DFT results

HSE06 predicts that a Si dangling bond (backed by three O) with added O near the interface of nitrided SiO2 on Si(001) (5.9 Å into the amorphous SiO2 from interface 1) (remark: one site in one model; the site was built around H, so may be tight; a lower structure may be missing; the passivant also bonds to other atoms; not checked against measurements) has a binding energy (positive if bound) relative to a free O atom (charge -1 before and after) of 7.60 eV, a binding energy (positive if bound) relative to a free O atom (Fermi level at the VBM of Si) of 5.57 eV, a binding energy (positive if bound) relative to a free O atom (Fermi level at mid-gap of Si) of 6.31 eV and a binding energy (positive if bound) relative to a free O atom (Fermi level at the CBM of Si) of 6.87 eV.